DFT results

[ωB97M-V//r2SCAN+rVV10] HCOOH on α-cristobalite SiO₂(101) with 2.4 trimethylsiloxy and 2.4 OH groups per nm², molecular adsorbate, areal density 0.61 nm⁻² (remark: not checked against measurements; distant slab atoms move, so it may depend on the cell's size; one of several forms of this termination; at best metastable, as a reacted form is lower in r2SCAN+rVV10): Ead (negative values indicate attraction to the surface) = -0.75 eV
[ωB97M-V//r2SCAN+rVV10] clean monoclinic HfO₂(1̄11) substrate after N₂O adsorption, molecular adsorbate, areal density 0.76 nm⁻²: Ead (negative values indicate attraction to the surface) = -0.64 eV
[r2SCAN+rVV10] acetylacetone (enol) adsorbed on Mo(110), with half a layer of O in threefold hollows (2×1), coverage 0.89 per nm², intact (remark: not checked against measurements; at best metastable, as a reacted form is lower in r2SCAN+rVV10): Ead (negative values indicate attraction to the surface) = -1.28 eV
[rev-vdW-DF2//r2SCAN+rVV10] AlMe3 adsorbed on bare α-Al2O3(0001), molecular adsorbate, areal density 0.73 nm⁻² (remark: not checked against measurements; counts from the monomer, though the vapour can be largely dimers; at best metastable, as a reacted form is lower in r2SCAN+rVV10): Ead (negative values indicate attraction to the surface) = -3.52 eV
[vdW-DF2] SiCl₂ on clean TiN(100), molecular adsorbate, areal density 0.86 nm⁻² (remark: the same calculation in r2SCAN+rVV10 missed its lab check): Ead (negative values indicate attraction to the surface) = -1.72 eV
[RPBE//rev-vdW-DF2] BH₃ adsorbed on Ir(111) already carrying 7.8 F adatoms per square nanometre, supercell area of 1.03 nm² (remark: the same calculation in rev-vdW-DF2 missed its lab check on clean surfaces): adsorption energy, with more negative values meaning stronger binding = -2.19 eV, change in adsorption energy relative to the clean surface (positive = weaker binding) = -0.04 eV
[RPA@PBEsol//r2SCAN+rVV10] MoO2Cl2 adsorbed on Si(100)-(2×1), with one OH and one H on each dimer, and every OH on the same side of the row, coverage 0.85 per nm², intact (remark: not checked against measurements; at best metastable, as a reacted form is lower in r2SCAN+rVV10): Ead (negative values indicate attraction to the surface) = -0.76 eV
[rev-vdW-DF2] BH3 adsorbed on Rh(211) (remark: this method missed its lab check): adsorption energy, with more negative values meaning stronger binding = -2.74 eV
[RPBE//rev-vdW-DF2] TiBr₄ on Al-terminated gamma-TiAl(110) (remark: the same calculation in rev-vdW-DF2 missed its lab check): adsorption energy, with more negative values meaning stronger binding = -1.18 eV, formation energy E_f with respect to solid titanium and gaseous HBr and H₂ = -5.94 eV
[r2SCAN+rVV10] 3-hexyne adsorbed on amorphous Si3N4 with 4.3 NH2 and 4.3 NH per nm², molecular adsorbate, areal density 0.86 nm⁻² (remark: not checked against measurements; one small patch, and a learned potential made the glass; the surface is metastable, as it has a lower form; at best metastable, as a reacted form is lower in r2SCAN+rVV10): Ead (negative values indicate attraction to the surface) = -0.74 eV
[r2SCAN+rVV10] pyridine adsorbed on Ru(0001), with a full layer of H in fcc hollows, coverage 0.99 per nm², intact (remark: not checked against measurements): Ead (negative values indicate attraction to the surface) = -0.54 eV